Computed values

At the DFT (r2SCAN) level, grain-boundary Si in fcc Cu (Σ9 asymmetric tilt, planes (111)/(-1-15), axis [1-10]) (substituting for Cu 1.6 Å from the boundary plane, one solute atom per 1.00 nm²) (remark: this method missed its lab check) shows a segregation energy from a substitutional site in bulk Cu (negative if bound) of -0.18 eV.